Simulation summary

[r2SCAN] Cu at the Σ13 (31-40)[0001] symmetric tilt grain boundary in hcp Ru, substituting for Ru 0.9 Å from the boundary plane, one solute atom per 0.83 nm² (remark: this method missed its lab check): impurity segregation energy with respect to the substitutional position in bulk Ru (negative = attractive) = -0.56 eV